Simulation summary

1. BeZnTe2 (110) [I-42d, tetragonal], 6.2 Å film: HSE06 hybrid DFT electron affinity 3.63 eV
2. Cs2CrF6 (110) [Fm-3m, cubic], 6.3 Å film: r2SCAN meta-GGA electron affinity 5.62 eV
3. SrAgP [P63/mmc], (11-20) surface, 4.4 Å film: DFT-LDA electron affinity 2.77 eV
4. KLiCu2Br4 (001) [I222, orthorhombic], 8.3 Å film: r2SCAN meta-GGA electron affinity 2.78 eV
5. YGaN2 (11-20) [P3m1, trigonal], 3.5 Å film: DFT (PBEsol) electron affinity 1.98 eV
6. SbSe2 [C2/m, monoclinic], two-dimensional structure, 1 layer: r²SCAN+D3(BJ) electron affinity 3.89 eV
7. Tl5Cl3Br2 (010) [C2/m, monoclinic], 6.6 Å film: DFT-LDA electron affinity 2.98 eV
8. La2AgP2O [C2/m], (110) surface, 12.1 Å film: r2SCAN meta-GGA electron affinity 2.25 eV
9. HfZrTi2Se8, sheet: mTASK electron affinity 4.98 eV
10. InAl3P3As (010) [Cm, monoclinic], 4.0 Å film: HSE06 hybrid DFT electron affinity 3.47 eV
11. KCN [Pmmn], (001) surface, 10.5 Å film: N12-SX electron affinity 1.02 eV
12. In6Ga2TeSe7, mercury dopant on an indium site (site 3 of 6) in a sheet, 1 in 12: BLYP electron affinity 5.28 eV
13. CuBiO2 (010) [C2/m, monoclinic], 5.4 Å film: r²SCAN+D3(BJ) electron affinity 3.31 eV
14. Cs2AgAuTe2 (11-20) [P-6m2, hexagonal], 4.7 Å film: DFT-LDA electron affinity 1.55 eV
15. WMoS3Se [Pmc21], sheet, 2 layers: DFT-LDA (remark: doubtful) electron affinity 4.67 eV
16. SrLa2SnO6 (001) [P2_1/c, monoclinic], 6.0 Å film: N12-SX electron affinity 2.20 eV